Simulation summary

## manganese tin selenide (MnSnSe4) in C2/m
r2SCAN+rVV10 results
electronic density of states near the Fermi level (within about 0.2 eV): 0.144 states/eV per atom
spin polarization near EF: 33.38 %
largest local spin magnetic moment μ_spin: 3.431 Bohr magnetons

## lead selenide (PbSe) in P63/mmc
DFT (PBEsol) results
formation energy from the elements: -0.49 eV per atom
experiment: PbSe (Fm-3m): formation enthalpy -102.9 kJ/mol, or -0.5332 eV/atom (298 K)

## Ni3Se4O10Cl2 in C2/m, Fe on the Ni site (site 1 of 2), 11.1% Fe
PBEsol+DMFT results
remark: not the ground state
highest long-lived on-site d-electron moment in the paramagnetic (PM) phase: 3.852 Bohr magnetons
largest unscreened (instantaneous) d-shell local moment: 3.872 Bohr magnetons

## Ta (311) surface in Im-3m, 6.4 Å film
hybrid DFT (HSE06) results
WF: 3.92 eV
experiment: Ta (Im-3m): work function 4.13 eV (mean of literature values)

## lithium niobium oxide (LiNbO2) in P63/mmc, Ni on the Li site, 1 in 8
SCAN+rVV10 results
remark: doubtful: it includes the strain energy of another functional's geometry
substitution energy: 4.76 eV

## Ba5Mg4Ga in P4/mmm, (110) surface, 8.8 Å film
hybrid DFT (HSE06) results
remark: doubtful: it includes the strain energy of another functional's geometry
surface energy γ: 0.43 J/m^2

## PdPb2 intermetallic in I4/mcm, (100) surface plane, 17.2 Å film
MACE-MPA-0 (machine-learned potential) results
surface energy γ: 0.50 J/m^2

## potassium calcium bismuth iodide (KCaBiI6) in P312, (11-20) surface plane, 11.8 Å film
DFT (PBEsol) results
electron affinity χ: 4.27 eV

## ZrPd4Zn5 in P4/mmm, (110) surface, 4.3 Å film
hybrid DFT (HSE06) results
remark: doubtful
electronic density of states near the Fermi level (within about 0.2 eV): 0.471 states/eV per atom

## V3MoN4 in P-6m2
PET-OMAD-S (machine-learned potential) results
bulk modulus K: 324 GPa

## Ba4SiGe7 in R3
DFT (PBEsol) results
volume per atom: 27.0 Å³ per atom

## Sr2Ti2Sb2OF2 in I4/mmm, S on the Sb site, 1 in 8
DFT (PBEsol) results
electronic density of states near the Fermi level (within about 0.4 eV): 0.352 states/eV per atom